At the rev-vdW-DF2 level, the reaction Pt(CH2CHCH2)2* → Pt(CH2CHCH2)* + CH2CHCH2* on Si-terminated PtSi(011) (axes b < a < c) precovered with 2.5 H per nm² (1.58 nm² cell) (remark: the saddle is mainly another motion than the bond's breaking) shows a dTS(Pt-C), breaking bond of 3.16 Å, a TS imaginary mode frequency with a frozen slab (absolute value) of 69 1/cm, a net atomic Bader charges summed over the adsorbate in the transition state of -1.52 e and a ZPVE correction to the forward barrier height of -0.04 eV. According to harmonic transition-state theory on r2SCAN+rVV10//rev-vdW-DF2, the reaction RuOF4* → RuF4* + O* on Ru(0001) precovered with 9.8 O per nm² (1.02 nm² cell) (remark: the same calculation in rev-vdW-DF2 missed its lab check on clean surfaces' barriers; may be too fast, as any rise to the separated fragments isn't counted) has a base-10 logarithm of the reaction probability per incident gas molecule at 300 °C, if not blocked by the layer of 0.0. At the HSE06 ΔSCF on r2SCAN+rVV10 geometries level, a C atom (in C2H3O2; bonded to 2 O and C) of reacted acetic acid (split into C2H3O2 (on Hf) and H (on O)) on bare amorphous HfO2 (coverage 0.84 per nm²) (remark: not checked against measurements; one small patch, and a learned potential made the glass; other products may be lower; less sure, as electrons probably drifted into a level that the hole pulls down) shows a chemical shift ΔEb of the carbon 1s binding energy relative to carbon bonded to 2 oxygen atoms and to carbon in AcOH vapour of -1.29 eV. According to HSE06 on r2SCAN+rVV10 geometries, the α-PbO₂-type polymorph of TiO₂ with 1 La-for-Ti and 1 Cl-for-O substitutions in 16 f.u. (lowest arrangement found, stress-free, space group P1) (remark: not checked against measurements; the α-PbO2-type cell is partly reconstructed; the α-PbO2-type cell's phonons weren't tested) has a calculated energy gap of 3.94 eV. According to r2SCAN on HSE06 geometries, a fluorine-for-oxygen substitution complexed with an yttrium-for-zirconium substitution in ZrSiO₄ [I4₁/amd, No. 141] (charge +1, spin 1/2, about C1 symmetry, nucleus: Si with 4 O at 1.60 to 1.67 Å, 1.67 Å from the atom with the most spin) (remark: the isotropic part lacks core polarization) has an isotropic ²⁹Si hyperfine parameter A_iso of 20.2 MHz and a silicon-29 dipolar hyperfine coupling constant (A∥ − A_iso)/2 of -0.44 MHz. At the r²SCAN level, an O atom (bonded to 4 In; 3.87 Å from the defect) at an O vacancy (charge 0; the missing O was bonded to 2 In, 1 Ga and 1 Zn; nearest metals Zn at 1.4 Å, In at 1.8 Å, In at 2.3 Å, Ga at 2.7 Å and Ga at 3.8 Å) in amorphous In-Ga-Zn oxide (In:Ga:Zn = 2:3:1) (remark: such values missed their lab check; a learned potential made the glass; the sign means little, as η is near 1) shows a NQCC C_Q for ¹⁷O of 2.80 MHz and an electric field gradient asymmetry parameter of 0.96. According to r2SCAN with semicore states, an In atom (bonded to 6 O at 2.06 to 2.31 Å) in amorphous In₂O₃ (defect-free, quenched sample 5) (remark: such values missed their lab check, which had only other elements; a learned potential made the glass) has a C_Q (e²qQ/h) of ¹¹⁵In of 156 MHz. At the ωB97X-D3(BJ) level, an intermediate of the gas-phase protolysis GeCl(NH2)3 + NH3 → Ge(NH2)4 + HCl (singlet, whose only reacting bonds are the old H-N and the new Ge-N) shows a distance between the Ge and Cl atoms whose bond is broken in the reaction of 3.22 Å, a MBO(Ge–Cl) for the bond broken during the reaction of 0.19, a distance between the H and N atoms whose bond is broken in the reaction of 1.08 Å, a MBO(H–N) for the bond broken during the reaction of 0.79, a Ge–N separation for the bond created by the reaction of 1.96 Å and a Mayer bond order (MBO) of the Ge–N bond created during the reaction of 0.73. According to transition-state theory on r2SCAN+rVV10, the reaction Se-Se + H2 → Se-H + H-Se of one molecule with one Se-Se bond in a-As₂Se₃ (at one 2.37 Å bond picked for a low transition state, with the attacked Se bonded to 1 Se and 1 As, and the leaving Se to 1 Se and 1 As at an angle of 86° to the bond) (remark: not checked against measurements; a learned potential made the glass; other bonds change too; may be several orders of magnitude too high; no tunnelling or back reaction) has a common logarithm of the rate constant in s⁻¹ at T = 25 °C, given a molecule neighboring the bond of -9.9 and a log10 of the reaction rate per bond in s⁻¹ at 25 °C, in equilibrium with the gas at 1 bar of -16.4. According to harmonic transition-state theory on RPBE//rev-vdW-DF2, the reaction Al(MeCp)Cl2* → AlCl2* + (MeCp)* on Al-terminated D023-ZrAl3(110) has a decadic logarithm of the forward rate coefficient in s⁻¹ at 200 °C of 8.6, a decadic logarithm of the forward rate coefficient in s⁻¹ at 300 °C of 9.4, a decadic logarithm of the forward rate coefficient in s⁻¹ at 400 °C of 9.9, a base-10 logarithm of the per-site reverse rate constant in s⁻¹ at 300 °C and unit coverages of 7.2 and a log10 of the reaction probability per gas-surface collision at 300 °C of -0.3. At the r2SCAN with semicore states level, an O atom (bonded to 3 In and 1 Zn at 2.01 to 2.26 Å) in amorphous mixed oxide of indium, gallium and zinc in the atomic proportions 3:2:1 (defect-free, quenched sample 6) (remark: such values missed their lab check; a learned potential made the glass) shows a NQCC C_Q for ¹⁷O of 2.67 MHz. At the optB88-vdW//rev-vdW-DF2 level, chd adsorbed on Ir(111) precovered with 2.9 PF3 per nm² (1.03 nm² cell, chd: 1,3-cyclohexadiene) (remark: the same calculation in rev-vdW-DF2 missed its lab check on clean surfaces) shows an adsorbate binding energy (negative = attractive) of -2.26 eV and a change in adsorption energy relative to the clean surface (positive = weaker binding) of 0.13 eV. According to HSE06, Li and Ga co-doped wurtzite ZnO (16.7% and 16.7% of cation sites, respectively) (stress-free, one quasi-random Zn32Li8Ga8O48 cell) (remark: not checked against measurements) has a static dielectric tensor component ε11 = ε22 at constant strain (3 ∥ c) of 8.50 and a static dielectric constant along c at fixed strain of 9.24. At the RPBE on rescaled r2SCAN geometries level, a free-standing 0.46 nm diameter [0001] nanowire of Ta2N [P-3m1] (6 atoms per repeat, as Ta4N2) shows a g(EF), electronic density of states per atom at the Fermi level of 0.666 states/(eV atom). At the r²SCAN level, ZrO₂ [P2₁/c, No. 14] (baddeleyite structure, axes a < b < c, β = 99°, in shear on (110) along [001], other stresses relaxed) (remark: this method missed its lab check) shows a theoretical strength as a fraction of the shear modulus (τth/μ) of 0.121. At the r2SCAN+rVV10 level, a loss peak (mostly the O-H stretch of weakly hydrogen-bonded OH bonded to Si; the higher in wavenumber of 2 such) in the infrared difference spectrum (after less before, reacting groups only, field normal to the surface, 20 cm-1 line width) of the step O-H* + Ir(EtCp)(cod) → O-Ir(cod)* + EtCpH (cod = 1,5-cyclooctadiene) on α-cristobalite SiO2(101) with 4.9 single silanols per nm² (1.6 nm² cell) (remark: such values missed their lab check in r2SCAN+rVV10; the product may have lower forms) shows an ω_harm of 3773 1/cm. At the collision theory for hard spheres 5 Å across level, the gas-phase insertion In(CH3)3 + SiHCl → In(SiHClCH3)(CH3)2 (remark: not checked against measurements; no saddle was found, and the real rate may be far lower; may be far slower at low pressure) shows a log10 of the upper-bound bimolecular rate constant in cm³/(molecule·s) at 100 °C (high-pressure limit) of -9.5, a log10 of the upper-bound bimolecular rate constant in cm³/(molecule·s) at 200 °C (high-pressure limit) of -9.4, a log10 of the upper-bound bimolecular rate constant in cm³/(molecule·s) at 300 °C (high-pressure limit) of -9.4 and a log10 of the upper-bound bimolecular rate constant in cm³/(molecule·s) at 400 °C (high-pressure limit) of -9.4. According to rev-vdW-DF2, Zn(C2H5)2 adsorbed on Mo(110) precovered with 2.9 (CH3)3CN per nm² (1.75 nm² cell) (remark: an adsorbed state may be short-lived; only a state on top of the layer, and a chemisorbed one may have been missed; it may split as it lands) has a Zn-C bond length of the adsorbed species of 1.95 Å and a largest C-C bond length inside the adsorbate of 1.54 Å. At the r2SCAN+rVV10 level, WS₂ [P6₃/mmc, No. 194] (2H polytype, in tension along [10-10], other stresses relaxed) shows a separation of the tungsten–sulfur neighbours most extended by the load at 12.5% applied tensile strain of 2.533 Å, a separation of the tungsten–sulfur neighbours most extended by the load at 15% applied tensile strain of 2.566 Å, a separation of the tungsten–sulfur neighbours most extended by the load at 17.5% applied tensile strain of 2.601 Å, a separation of the tungsten–sulfur neighbours most extended by the load at 20% applied tensile strain of 2.641 Å, a separation of the tungsten–sulfur neighbours most extended by the load at 22.5% applied tensile strain of 2.685 Å and a separation of the tungsten–sulfur neighbours most extended by the load at 25% applied tensile strain of 2.738 Å. According to HSE06 at r2SCAN's lattice, a chlorine-for-carbon substitution complexed with a phosphorus-for-carbon substitution in 4H-SiC (4H polytype, charge 0, Cs symmetry, local vibrational mode: the 3rd highest of 3, in a phonon gap) (remark: its lab check passed, but had no case like this) has a harmonic vibrational wavenumber of 651 1/cm. According to HSE06-D3(BJ)//r2SCAN+rVV10, the etch step SOCl2(g) → 2 Cl (each on 1 W) + SO (on 1 O) (SOCl2 breaking its S-Cl bond) on unmodified (001) face of monoclinic-phase WO₃ (1.08 nm² cell) (remark: not checked against measurements) has a barrier height measured from the adsorbed state of 0.93 eV, a transition-state energy relative to the separated reactants of 0.26 eV, a reverse activation energy of 0.46 eV and an overall barrier (largest rise from any state to a later one) of 0.93 eV. According to r²SCAN, a sodium-for-gallium substitution in GaAs (net spin 1 μB at charge -1 and 0 μB at charge -2) (remark: from an extrapolated curve; such values missed their lab check) has a Franck–Condon shift dFC in charge state -1, from the geometry of charge state -2 of 0.13 eV and an electron–phonon coupling strength (Huang–Rhys factor) in charge state -1, from the geometry of charge state -2 of 15. According to r²SCAN, cleavage fracture on (010) planes in Ga₂O₃ [C2/m, No. 12] (β-gallia-type structure, axes b < c < a, β = 104°, cut between atomic planes 1.52 Å apart, with Ga and O outermost on both sides) has an energy per unit area to pull the two half-crystals rigidly apart by 1.4 Å of 3.950 J m⁻², an energy per unit area to pull the two half-crystals rigidly apart by 1.9 Å of 4.503 J m⁻², an energy per unit area to pull the two half-crystals rigidly apart by 2.6 Å of 4.827 J m⁻², an energy per unit area to pull the two half-crystals rigidly apart by 3.6 Å of 4.963 J m⁻² and a decohesion energy for complete rigid separation of 5.013 J m⁻². According to RPBE//rev-vdW-DF2, the reaction AlH2F* → AlHF* + H* on Al-terminated Ni2Al3(10-11) (remark: this method puts whole depositions too far uphill) has a reaction energy E_rxn, non-interacting separate adsorbates of -0.08 eV. According to LAK on r2SCAN geometries, an O atom (bonded to 1 In and 2 Ga; to 2 In and 1 Ga without the defect; 2.70 Å from the defect) at interstitial H (charge -1; as H on metal; nearest metals In at 1.8 Å, Ga at 2.5 Å, Ga at 2.7 Å, Ga at 2.9 Å and Ga at 3.0 Å) in non-crystalline In-Ga oxide of metal composition In:Ga = 1:5 (remark: such values missed their lab check; a learned potential made the glass; usually not the lowest form at this charge) has a NQCC C_Q for ¹⁷O of 3.16 MHz. According to PW6B95-D3(BJ)//ωB97X-D3(BJ), the product complex of the gas-phase protolysis TaH(CH3O)4 + H2 → TaH2(CH3O)3 + CH3OH (singlet) (remark: not checked against measurements) has a H(298 K) − ΣH(free reactants, 298 K) of 88.1 kJ mol⁻¹. According to RPBE + harmonic transition-state theory on rescaled r2SCAN geometries and vibrations, Clᵢ migration in Nb [Im-3m, No. 229] (under 1 bar of Cl2, as if the solution stayed dilute and no compound formed) (remark: not checked against measurements) has a log₁₀[Φ/(atoms m⁻¹ s⁻¹)] at 100 °C of -15.1, a log₁₀[Φ/(atoms m⁻¹ s⁻¹)] at 400 °C of -0.6 and a log₁₀[Φ/(atoms m⁻¹ s⁻¹)] at 800 °C of 6.2. At the r2SCAN-D4/SMD//B3LYP-D4 level, the Hf-O bond-breaking reaction in wet etching of Hf silicate by aqueous HF (cluster model HfF₃-OSi(OH)₃) (3 further explicit waters, etchant at 1 mol/L, a path on which the metal first binds the new group) (remark: this method missed its lab check; the change with temperature is unreliable; the metal has fewer neighbors than in many solids, so may react far more easily than its film; the metal may hold too few waters; ωB97M-V's barriers on metals are below measured ones; forms with a further bridge, which can be much lower, were left out) shows a decadic logarithm of the Eyring–Polanyi rate per bond in s⁻¹ at 80 °C with etchant at 1 mol dm⁻³ of 7.6. According to LAK on r2SCAN geometries, an O atom (bonded to 3 In and 1 Zn; 3.56 Å from the defect) at two interstitial H from a split H2 (charge 0; as one H on metal and a hydroxyl; the metals nearest to either H are In at 1.8 Å, Zn at 2.3 Å, Zn at 2.4 Å, In at 2.8 Å and In at 2.8 Å) in amorphous In-Zn oxide (In:Zn = 5:1) (remark: such values missed their lab check; a learned potential made the glass) has a NQCC C_Q for ¹⁷O of 1.33 MHz. According to rev-vdW-DF2//r2SCAN+rVV10, the reaction SiH3CH3(g) → SiH2CH3* + H* (dissociative adsorption) at two top atoms that face each other across a trough (bare Si and bare Si) on H-covered Si(110) surface, apart from the reacting sites (1.25 nm² cell) (remark: r2SCAN+rVV10 missed its lab check on barriers) has a ΔE‡ (from the adsorbed state) of 0.04 eV, a transition-state energy relative to the separated reactants of -0.37 eV, a reverse activation energy of 2.02 eV and an overall energy barrier (largest rise from any state to a later one) of 0.04 eV. At the HISS level, an As vacancy near the interface of pseudomorphic In0.5Ga0.5As on InP(001) (3.7 Å into the In0.5Ga0.5As from interface 1, at a site bonded to 2 Ga + 2 In, Fermi level at the VBM of In0.5Ga0.5As, against grey As) (remark: one site in one model; not converged with the cell's size; not checked against measurements) shows an E_form(q = -1) of 4.33 eV. At the RPBE level, a single Au adatom at a type-A step edge (square microfacet) of Zr(0001) (remark: the same calculation in r2SCAN+rVV10 missed its lab check on barriers; the program warned about an electronic state; the slab's magnetism may be an artefact) shows an activation energy for adatom hopping on the upper terrace of 0.168 eV, a migration barrier along the step bottom, by hopping of 0.366 eV, a downhill hopping barrier across the step, from the upper edge of 0.330 eV, an Ehrlich–Schwöbel barrier via hopping (saddle-point energy at the step minus that on the terrace) of 0.355 eV, an Ea for step descent by exchange (initial state at the upper step edge) of 0.506 eV and an Ehrlich–Schwoebel barrier for exchange (step-descent saddle energy minus terrace saddle energy) of 0.531 eV.